Calculated properties

Q: What does PBEsol give for CoPd2Fe (P2/m)?
A: The magnetization M is 1.34 μ_B/atom.

Q: What does rev-vdW-DF2 give for monoclinic ordered Ta0.2Nb0.8N (Cm, No. 8)?
A: The electronic density of states near the Fermi level (within about 0.2 eV) is 0.108 states/eV per atom.

Task: estimate the MS2 result for a nanosheet of WS2.
Answer: electron effective mass m* 0.31 m₀

Task: estimate the PBEsol result for AuIn2Sn2Sb (R3m) (+2.4% biaxial strain in the (0001) plane).
Answer: electronic density of states near the Fermi level (within about 0.2 eV) 0.463 states/eV per atom and direction-averaged in-plane stress σip (positive for tension) 0.921 GPa